First-principles data

Formula & Case & Theory & Remark & Binding energy (positive if they attract) (Ti_Hf(0) + v_Hf(-1) → Ti_Hf–v_Hf(-1)) [eV] \\
\hline
ferroelectric orthorhombic hafnia & vacancy–Ti defect pair (v_Hf–Ti_Hf) & DFT (r2SCAN) & the host may rearrange around Ti_Hf–v_Hf(-1); Ti_Hf–v_Hf can rearrange into a lower defect; the host may rearrange around v_Hf(-1); v_Hf can rearrange into a lower defect & 0.43 \\